α-quartz SiO2(0001) with 9.7 geminal silanols per nm², surface O atom (bonded to H and Si, and to Al of the adsorbate; donating an H bond to O; 0.1 Å above the adsorbate-free surface's top heavy atom) beside intact adsorbed AlCl3, coverage 0.70 per nm²
functional: r²SCAN on r²SCAN+rVV10 geometries
Q_Bader of O (ground state): -1.57 e
Bader charge of O with the core hole (hole charge included): -0.94 e